Calculations on CsRb3Tl2Cl10 (cesium rubidium thallium chloride) in Pmm2 with PET-MAD-S 1.6 (machine-learned potential) (remark: doubtful: the cell and its end members may not have kept one structure) yield a ΔH_mix relative to Cs2TlCl5 (I4mm) and Rb2TlCl5 (I4mm) of 0.838 meV atom⁻¹.